Calculated properties

Formula	Symmetry	Case	Theory	Remark	Highest zone-center phonon [cm-1]
Zn2SeTe	P3m1	-	MACE-MPA-0+D3(BJ) (machine-learned potential)	without LO-TO splitting	208
half-Heusler GaPtTa	-	-	PET-OMat-S (machine-learned potential)	without LO-TO splitting	194
Al4InSbAs4	R3m	(11-20) biaxial strain, ε = -1%	r²SCAN	without LO-TO splitting	387
TlCs2Cl3	Immm	-	r²SCAN	without LO-TO splitting	129
AgCuB2S2Se2	C2	(010) biaxial strain, ε = +1.6%	r²SCAN	without LO-TO splitting	641
GaAl3P2Bi2	R3m	(0001) biaxial strain, ε = +0.75%	MACE-MPA-0 (machine-learned potential)	without LO-TO splitting	411
thortveitite-type lutetium pyrosilicate	-	-	r²SCAN	without LO-TO splitting	1107
Cu2CaSiSe4	I-42m	in the CaCu2SiS4 lattice	PBEsol+U+D4	without LO-TO splitting	493
MgGaZnTa	I-4m2	in the TaZnGaAl lattice	r²SCAN	without LO-TO splitting	401
La2ZnO4	I4/mmm	-	HSE	without LO-TO splitting	497
Ba2SrO3	Immm	-	PBEsol+D3(BJ)	without LO-TO splitting	344
RuB2	Pmmn	+1.5% shear strain between [001] and [100]	PET-OMat-S (machine-learned potential)	without LO-TO splitting	802
Ga3La2C	Imm2	-	PET-OMAD-S (machine-learned potential)	without LO-TO splitting	533
AuTiZr2	P4/mmm	(100)-plane biaxial strain: +1.6%, cell clamped out of plane	PET-OMat-S (machine-learned potential)	without LO-TO splitting	225
Cs3ClBr2	P-3m1	-	LDA	without LO-TO splitting	138
AgNbHf	P4/nmm	-	MACE-MPA-0 (machine-learned potential)	without LO-TO splitting	186
InLa2N	P6_3/mmc	-	PET-OMat-S (machine-learned potential)	without LO-TO splitting	288
Ga2In2AsSb3	P-4m2	in the In2Al2AsSb3 lattice	PET-OMAD-S (machine-learned potential)	without LO-TO splitting	210
Hg4CdSe4Te	Imm2	-	r²SCAN	without LO-TO splitting	171
CdScCsF6	P312	-	PET-MAD-S 1.6 (machine-learned potential)	without LO-TO splitting	482
TiZnSb	P4/nmm	-	PET-OMat-S (machine-learned potential)	without LO-TO splitting	245
Al3Fe2	P-3m1	-	GGA-PBEsol	not the ground state; without LO-TO splitting	403
CsMg4PAs2	P4/mmm	at 1.5 GPa	HISS	without LO-TO splitting	339
A15 trivanadium silicide	-	uniaxial strain ε = +0.8% along [111]	HSE	without LO-TO splitting	351